Calculated properties

According to ωB97X-D3(BJ), the first-order saddle point on the gas-phase potential energy surface for Si(OCH3)3(CH2CH2CH3) + Si(CH3)(OSiH3)3 → Si(CH3)(OCH3)2(CH2CH2CH3) + Si(OCH3)(OSiH3)3 (singlet path; second reactant: a molecular model of a methyl; surface modeled: a low-k organosilicate) has a Si-O distance (breaking bond) of 1.88 Å, a Si-O Mayer bond order (breaking bond) of 0.62, a Si-C distance (breaking bond) of 2.12 Å, a Si-C Mayer bond order (breaking bond) of 0.55, a Si-C distance (forming bond) of 2.08 Å and a Si-C Mayer bond order (forming bond) of 0.65.

According to r2SCAN+rVV10, polar Pca2₁ HfO2 containing Al on 6.25% of cation sites together with compensating O-site vacancies on 1.56% of O sites (film orientation (111), +2% biaxial strain, Hf30Al2O63 simulation cell, one quasi-random structure) (remark: not checked against measurements) has a mean static permittivity (at fixed strain) of 23.3, a static permittivity normal to the film (at fixed strain) of 24.2, a mean optical permittivity of 4.61, a static permittivity along the long axis a (at fixed strain) of 19.6, a static permittivity along b (at fixed strain) of 24.5 and a static permittivity along the polar axis c (at fixed strain) of 25.8.

At the optB88-vdW//r2SCAN+rVV10 level, the reaction RuO4 → RuO3* + O* at a full inhibitor layer of 3-hexyne (bound by hexyne → C6H9* + ½ H2; 3.2 per nm²), less one molecule per cell, on bare Ru(0001) (1.57 nm² cell) (remark: not checked against measurements; from a constrained structure, not a true saddle) shows a transition-state energy (relative to the separated reactants) of -3.03 eV, an activation barrier (from the adsorbed state) of 0.41 eV and a shift of the transition-state energy by the inhibitor (inhibited less uninhibited surface, each at its best site) of 1.53 eV.

At the r²SCAN level, an O atom (neighbours Ga at 1.89 Å (which has 4 O), Ga at 1.90 Å (4 O), Ga at 2.10 Å (4 O); 3.03 Å from the defect) at an O vacancy (charge +1; the missing O was bonded to 3 Ga; nearest metals Ga at 1.5 Å, Ga at 1.9 Å, Ga at 2.2 Å, Ga at 3.2 Å and Ga at 3.6 Å) in amorphous gallium zinc oxide with an atomic Ga:Zn ratio of 5:1 (remark: a learned potential made the glass; this form is never the stable one in HSE06) shows a net s spin on the atom (in its PAW sphere) of 0.009 electrons and a net p spin on the atom (in its PAW sphere) of 0.059 electrons.

According to RPBE//r2SCAN+rVV10, the reaction Ga(C2H5)3(g) → Ga(C2H5)2* + C2H5* (dissociative adsorption; the two halves go to facing atoms of two dimer rows) at whichever two nearby dimer atoms give the lowest path (bare Si and bare Si) on adsorbate-free Si(001)-(2×1) (2.36 nm² simulation cell) (remark: not checked against measurements; a state with two lone dangling bonds may have a lower, spin-polarized form) has a reaction energy (from the separated reactants to the product) of -1.48 eV.

At the B2GP-PLYP-D3(BJ)//ωB97X-D3(BJ) level, the gas-phase dissociative ionization e⁻ + Rh(acac)(chd) → Rh(acac) + chd⁺ + 2 e⁻ (acac: acetylacetonato, chd: 1,3-cyclohexadiene) (remark: not checked against measurements; a ground state's spin is unsure) shows a thermochemical threshold energy at 0 K of 11.69 eV.

At the a collision-limit estimate on ωB97M(2)//PBE0-D3(BJ) level, the gas-phase reaction SbCl2(NEt2) → SbCl2 + NEt2 (remark: not checked against measurements) shows a log10 of an upper bound on the high-pressure rate constant in s⁻¹ (200 °C) of -7.5, a log10 of an upper bound on the high-pressure rate constant in s⁻¹ (300 °C) of -2.8 and a log10 of an upper bound on the high-pressure rate constant in s⁻¹ (400 °C) of 0.5.

According to TASK, an undercoordinated O with one Al neighbor near the interface of amorphous Al2O3 on monolayer WSe2 (d_int = 1.0 Å (in a-Al2O3, from interface #2)) (remark: one site in one model; shallow levels aren't counted; a nearby site is lower; a lower state of another sort isn't counted; the defect moves or rebonds away from this site) has a stable charge across the gap of monolayer WSe2 of -1 e.

At the r²SCAN level, a Zn atom (bonded to 4 O at 1.93 to 2.09 Å) in amorphous In-Ga-Zn oxide (In:Ga:Zn = 1:1:2) (defect-free, quenched sample 2) (remark: such values missed their lab check; a learned potential made the glass; the sign means little, as η is near 1) shows a quadrupole coupling C_Q of ⁶⁷Zn of -15.6 MHz and a field-gradient asymmetry η of 0.95.

According to transition-state theory on ωB97M-V//r2SCAN+rVV10, the reaction O-H* + Hf(NMe2)4 → O-Hf(NMe2)3* + HNMe2 (Hf(NMe2)4 = tetrakis(dimethylamido)hafnium) at a full inhibitor layer of chlorotrimethylsilane (bound by SiMe3Cl + H* → SiC3H9* + HCl; 2.5 per nm²), less one molecule per cell, on amorphous HfO2 with 6.7 OH per 100 Å² of surface (surface cell area 1.19 nm², p = 10 Pa) (remark: not checked against measurements; from a constrained structure, not a true saddle; one patch of a glass that a learned potential made; with estimated vibrations) has a log10 of the rate constant of the reaction from the adsorbed state in s⁻¹ (250 °C) of 11.7, a log10 of the reverse rate constant in s⁻¹ (250 °C) of 9.6 and a log10 of the reaction probability per collision (250 °C) of 0.0.

According to ωB97M-V/C-PCM//B3LYP-D4, Si-N bond breaking by H2O (aqueous, Si3N4 cluster model Si(OH)3-NHSiF3) (+3 explicit H2O, pure H2O, associative) (remark: this method missed its lab check; the change with temperature is unreliable; ωB97M-V's Si-N barriers are far below those from measured etch rates) has a log10 of the Eyring rate per bond in s⁻¹ (80 °C, in pure water) of -2.7 and a log10 of the Eyring rate per bond in s⁻¹ (160 °C, in pure water) of -1.8.

At the r2SCAN ΔSCF on r2SCAN+rVV10 geometries level, a surface Ru atom (bonded to 6 Al and 4 Ru, and to Ta and Cl of the adsorbate; 0.1 Å above the adsorbate-free surface's top heavy atom; one of 2 alike) beside reacted TaCl5 (split into Cl4Ta (on Al and Ru) and Cl (on Al and Ru)) on bare RuAl(110) (coverage 1.00 per nm²) (remark: its lab check passed, but had no case like this; its calibration, in a metal, may not carry over; other products may be lower) shows a core-level Ru 3d5/2 binding energy (from the Fermi level, calibrated to one measured line) of 279.20 eV.

At the a collision-limit estimate on PBE0-D3(BJ) level, the gas-phase reaction [LaI3]2 → 2 LaI3 (remark: not checked against measurements) shows a log10 of an upper bound on the high-pressure rate constant in s⁻¹ (200 °C) of -2.4, a log10 of an upper bound on the high-pressure rate constant in s⁻¹ (300 °C) of 1.5 and a log10 of an upper bound on the high-pressure rate constant in s⁻¹ (400 °C) of 4.3.

At the RPBE ΔSCF on r2SCAN+rVV10 geometries level, a surface W atom (bonded to 10 W, and to C of the adsorbate; level with the adsorbate-free surface's top heavy atom; one of 3 alike) beside intact adsorbed CO on bare W(110) slab (adsorbed at a surface density of 0.88 × 10¹⁴ per cm²) (remark: its lab check passed, but had no case like this) shows a core-level W 4f7/2 binding energy (from the Fermi level, calibrated to one measured line) of 31.25 eV and a core-level W 4f7/2 binding-energy shift (relative to the substrate's own line) of -0.14 eV.

According to rev-vdW-DF2, the Mo(NH2)F adsorbate on the mixed molybdenum/nitrogen termination of beta-Mo2N(001) (remark: this method missed its lab check) has a formation energy (against Mo(s), HF(g), NH3(g) and H2(g)) of -1.70 eV.

According to r²SCAN, an H atom (neighbours In at 1.79 Å (which has 5 O), Ga at 2.14 Å (5 O); nearest O at 2.45 and 2.47 Å) at interstitial H (charge -1; as H on metal; nearest metals In at 1.8 Å, Ga at 2.1 Å, Ga at 2.6 Å, Ga at 2.8 Å and Ga at 2.8 Å) in amorphous phase of InGaZnO4 (3 K/ps quench) (remark: such values missed their lab check, which had only other elements; a learned potential made the glass; usually not the lowest form at this charge; includes a lasting rearrangement of the glass) has a quadrupole coupling C_Q of ²H of 0.058 MHz and a field-gradient asymmetry η of 0.05.